DFT results

Within r2SCAN ΔSCF, an added F atom (bonded to 3 Hf at 2.14 to 2.65 Å and 1 Ti at 2.56 Å; 2.4 Å into the orthorhombic Hf0.5Zr0.5O2 from the electrode's outer plane that the polarization points towards) at interstitial F (2.4 Å into the orthorhombic Hf0.5Zr0.5O2 from the electrode's outer plane that the polarization points towards) in a stack of orthorhombic Hf0.5Zr0.5O2 between TiN(111) electrodes with 5.6 more O per nm² (remark: atoms' shifts narrowly missed their lab check; one small model of the interface; the oxide has a head-to-head domain wall; the oxide's binding energies are probably too high) is found to have a F 1s BE (vs. E_F, calibrated to one measured line) of 686.04 eV.

Within HSE06 ΔSCF on r2SCAN+rVV10 geometries, an F atom (in F5Mo; bonded to Mo; F-Mo 1.85 Å) of reacted MoF6 (split into F5Mo (on O and Sn) and F (on Sn)) on bare SnO2 rutile (110) surface (surface concentration Γ = 0.78 nm⁻²) (remark: its lab check passed, but had no case like this; other products may be lower; less sure, as electrons probably drifted into a level that the hole pulls down) is found to have a BE(F 1s) relative to E_vac of the surface prior to adsorption (single-line experimental calibration) of 691.41 eV.

An F atom (bonded to Al of the surface; the lower in binding energy of 2 such; one of 2 alike) of reacted hexafluorobutadiene (split into 3 × F (on Al) and C4F3 (on Al and N)) on bare AlN(10-10) (coverage 1.08 per nm²) was studied in r2SCAN ΔSCF on r2SCAN+rVV10 geometries (remark: its lab check passed, but had no case like this; other products may be lower), where its BE(F 1s) relative to E_vac of the surface prior to adsorption (single-line experimental calibration) equals 688.85 eV.

Within HSE06 ΔSCF on r2SCAN+rVV10 geometries, an F atom (in F5W; bonded to W; F-W 1.87 Å) of the adsorbed product of the step O-H* + WF6 → O-WF5* + HF on (110)-oriented GaAs whose outermost Ga atoms each carry one OH and whose outermost As atoms each carry one H (surface concentration Γ = 0.74 nm⁻²) (remark: its lab check passed, but had no case like this; the surface is metastable, as it has a lower form; the product may have lower forms; less sure, as electrons probably drifted into a level that the hole pulls down) is found to have a BE(F 1s) relative to E_vac of the surface prior to adsorption (single-line experimental calibration) of 689.80 eV.

Within PBEsol ΔSCF on r2SCAN+rVV10 geometries, an F atom (bonded to 3 La of the surface) of reacted ClF3 (split into ClF (on La) and 2 × F (on La)) on bare hexagonal La2O3(0001) (coverage 0.83 per nm²) (remark: its lab check passed, but had no case like this; other products may be lower; a little less sure, as it converged slowly) is found to have a BE(F 1s) relative to E_vac of the surface prior to adsorption (single-line experimental calibration) of 688.17 eV.

Within RPBE ΔSCF on r2SCAN+rVV10 geometries, an F atom (bonded to Si; one of 2 alike) of intact adsorbed SiF2 on Ru(0001) surface with a monolayer of hydrogen adsorbed at fcc hollow sites (surface concentration Γ = 0.99 nm⁻²) (remark: its lab check passed, but had no case like this; a bond of the surface opens) is found to have a F 1s binding energy (referenced to the Fermi level, calibrated to one measured line) of 685.48 eV.

An F atom (bonded to C; F-C 1.38 Å; one of 4 alike) of intact adsorbed hexafluorobutadiene on clean Al(111) surface (surface concentration Γ = 0.91 nm⁻²) was studied in PBEsol ΔSCF on r2SCAN+rVV10 geometries (remark: its lab check passed, but had no case like this; at best metastable, as a reacted form is lower), where its F 1s binding energy (referenced to the Fermi level, calibrated to one measured line) equals 685.92 eV.

Within RPBE ΔSCF on r2SCAN+rVV10 geometries, an F atom (in F5Mo; bonded to Mo; F-Mo 1.85 Å; one of 2 alike) of reacted MoF6 (split into F5Mo (on O and W) and F (on W)) on O-covered W(110) (0.50 ML, threefold sites, 2×1) (surface concentration Γ = 0.88 nm⁻²) (remark: its lab check passed, but had no case like this; other products may be lower) is found to have a F 1s binding energy (referenced to the Fermi level, calibrated to one measured line) of 683.76 eV.

An F atom (bonded to Si; F-Si 1.63 Å) of intact adsorbed SiF4 on bare monoclinic HfO2(-111) (coverage 0.76 per nm²) was studied in PBEsol ΔSCF on r2SCAN+rVV10 geometries (remark: its lab check passed, but had no case like this; at best metastable, as a reacted form is lower), where its BE(F 1s) relative to E_vac of the surface prior to adsorption (single-line experimental calibration) equals 690.68 eV.

A surface F atom (bonded to Ga, and to Mo of the adsorbate; level with the adsorbate-free surface's top heavy atom) beside reacted MoO2Cl2 (turned into Cl2FMoO2 (with F from the slab, on F and Ga)) on GaN(10-10), with one F on each top Ga and one H on each top N (surface concentration Γ = 1.01 nm⁻²) was studied in PBEsol ΔSCF on r2SCAN+rVV10 geometries (remark: its lab check passed, but had no case like this; other products may be lower), where its BE(F 1s) relative to E_vac of the surface prior to adsorption (single-line experimental calibration) equals 690.97 eV.

Within HSE06 ΔSCF on r2SCAN+rVV10 geometries, an F atom (in a molecule with no bond to the surface; bonded to Si; accepting an H bond from O) of intact adsorbed SiMe3F on a-SiO2 with OH coverage of 4.1 nm⁻² (surface concentration Γ = 0.69 nm⁻²) (remark: its lab check passed, but had no case like this; one small patch, and a learned potential made the glass; the surface is metastable, as it has a lower form) is found to have a BE(F 1s) relative to E_vac of the surface prior to adsorption (single-line experimental calibration) of 691.60 eV.

An F atom (bonded to C; one of 3 alike) of intact adsorbed CF3I on clean Cu(111) surface (surface concentration Γ = 1.14 nm⁻²) was studied in PBEsol ΔSCF on r2SCAN+rVV10 geometries (remark: its lab check passed, but had no case like this; a charge-transfer final state, so the main line may lie higher), where its F 1s binding energy (referenced to the Fermi level, calibrated to one measured line) equals 687.56 eV.

Within HSE06 ΔSCF on r2SCAN+rVV10 geometries, an F atom (in F5Mo; bonded to Mo; accepting an H bond from O; one of 4 alike) of reacted MoF6 (split into F5MoO (with O from the slab, on In) and F (on In)) on hydroxylated bixbyite In2O3(111) substrate with 3.4 × 10¹⁴ bridging OH groups/cm² (surface concentration Γ = 0.56 nm⁻²) (remark: its lab check passed, but had no case like this; other products may be lower; less sure, as electrons probably drifted into a level that the hole pulls down) is found to have a BE(F 1s) relative to E_vac of the surface prior to adsorption (single-line experimental calibration) of 690.00 eV.

Within HSE06 ΔSCF on r2SCAN+rVV10 geometries, an F atom (bonded to Ge of the surface; F-surface Ge 1.76 Å) of reacted SF4 (split into F2S (on Ge) and 2 × F (on Ge)) on clean Ge(100)-p(2×2) surface with asymmetric dimers (surface concentration Γ = 0.78 nm⁻²) (remark: its lab check passed, but had no case like this; other products may be lower) is found to have a BE(F 1s) relative to E_vac of the surface prior to adsorption (single-line experimental calibration) of 688.77 eV.

Within r2SCAN ΔSCF on r2SCAN+rVV10 geometries, an F atom (bonded to Xe) of intact adsorbed XeF2 on hydroxylated (-111) surface of monoclinic ZrO2 with 4.5 bridging OH groups per nm² (surface concentration Γ = 0.75 nm⁻²) (remark: its lab check passed, but had no case like this; at best metastable, as a reacted form is lower; less sure, as electrons probably drifted into a level that the hole pulls down) is found to have a BE(F 1s) relative to E_vac of the surface prior to adsorption (single-line experimental calibration) of 689.89 eV.

An added F atom (bonded to 2 Ga at 1.93 to 1.99 Å with an angle of 102°; 2.2 Å into the amorphous InGa3Zn2O8 from the interface) at an O vacancy with added 2 F (charge 0; 2.4 Å into the amorphous InGa3Zn2O8 from the interface) in a stack of bilayer of a-HfO2 on top of a-InGa3Zn2O8 was studied in r2SCAN ΔSCF on HSE06 geometries (remark: atoms' shifts narrowly missed their lab check; one small model of the interface), where its F 1s photoelectron binding energy E_b (from the a-InGa3Zn2O8 valence-band top, scale anchored to one experimental line) equals 683.22 eV.